Calculated properties

Within r²SCAN, orthorhombic Ba2WO5 [Pnma] is found to have an electron m* (∥ b) of 0.57 m₀, a m_e* along a of 6.9 m₀ and an electron effective mass along c of 25 m₀.
Within r2SCAN+rVV10, Rb2Np2ZrS6 [C2/m] is found to have a m*_h,b of 0.57 m₀ and an effective hole mass parallel to a of 0.65 m₀.